Computed values

At the HSE06 level, In₄NPAs₂ [Cm, #8] (remark: doubtful: it includes the strain energy of another functional's geometry) shows an energy relative to the Pm ordering with 62% unlike pairs of 13.78 meV per atom. At the SevenNet-l3i5 (machine-learned potential) level, IrPdGe [P6̄2m, #189] shows an atomic volume of 15.4 Å^3/atom.